DFT results

crystal  space group  experimental value  theory  result
ordered GeI0.5Cl3.5  Pm, No. 6  -  rev-vdW-DF2  crystal density 2.72 g cm⁻³
ScMoC2  P63/mmc  -  r²SCAN  crystal density 6.18 g cm⁻³; energy above the convex hull of competing phases 6 meV atom⁻¹; E_coh per atom 6.68 eV per atom; DOS at the Fermi level 0.70 per eV per atom
Mg3V2O8  Cmce, No. 64  density = 3.473 g/cm³ (orthorhombic, calculated crystallographic density)  r²SCAN  crystal density 3.52 g cm⁻³; energy above the convex hull of competing phases -28 meV atom⁻¹; E_coh per atom 5.70 eV per atom
NaLi5Sn2  I41/amd  -  r²SCAN  crystal density 3.20 g cm⁻³; energy above the convex hull of competing phases 28 meV atom⁻¹; E_coh per atom 2.31 eV per atom; DOS at the Fermi level 0.39 per eV per atom
Sn3O4  Pccn, No. 56  -  r²SCAN  crystal density 5.63 g cm⁻³; energy above the convex hull of competing phases 24 meV atom⁻¹; E_coh per atom 4.60 eV per atom
Ba2YNbO6  Fm-3m  density = 6.11 g/cm³  r2SCAN+rVV10  crystal density 6.12 g cm⁻³; E_coh per atom 6.73 eV per atom
Tl4SnS3  I4/mcm  Tl4SnS3 (P4/ncc): density = 7.85 g/cm³ (directly measured density)  r2SCAN+rVV10  crystal density 8.31 g cm⁻³; energy above the convex hull of competing phases 89 meV atom⁻¹; E_coh per atom 3.12 eV per atom; DOS at the Fermi level 0.00 per eV per atom
Ge2As2Te  Cmc21, No. 36  -  r2SCAN+D4  crystal density 5.36 g cm⁻³
Li6BaZn2  P-3m1, No. 164  -  PBEsol  crystal density 2.64 g cm⁻³; DOS at the Fermi level 0.55 per eV per atom
NaPd3SnSi  Imm2, No. 44  -  r²SCAN  crystal density 7.34 g cm⁻³; energy above the convex hull of competing phases -3 meV atom⁻¹; E_coh per atom 4.12 eV per atom; DOS at the Fermi level 0.19 per eV per atom
AsPO4  P21, No. 4  -  r²SCAN  crystal density 3.64 g cm⁻³; energy above the convex hull of competing phases 17 meV atom⁻¹; E_coh per atom 4.79 eV per atom
LiAu5  P-62m, No. 189  -  r²SCAN  crystal density 16.19 g cm⁻³; energy above the convex hull of competing phases 26 meV atom⁻¹; E_coh per atom 3.34 eV per atom; DOS at the Fermi level 0.25 per eV per atom
KSnAs  P63mc, No. 186  -  r2SCAN+rVV10  crystal density 4.16 g cm⁻³; energy above the convex hull of competing phases -36 meV atom⁻¹; E_coh per atom 2.99 eV per atom
Pd3CuH4  Pm-3m  -  r²SCAN  crystal density 9.68 g cm⁻³; energy above the convex hull of competing phases 74 meV atom⁻¹; E_coh per atom 3.21 eV per atom; DOS at the Fermi level 0.23 per eV per atom
ZrGeO4  I41md, No. 109  -  r²SCAN  crystal density 5.67 g cm⁻³; energy above the convex hull of competing phases 157 meV atom⁻¹; E_coh per atom 6.13 eV per atom
Cu2Se  P43212, No. 96  Cu2Se (berzelianite, Fm-3m): density = 6.836 g/cm³; Cu2Se (phase not stated): cohesive energy = 3.34 eV per atom (heats of formation)  r2SCAN+rVV10  crystal density 7.10 g cm⁻³; E_coh per atom 3.74 eV per atom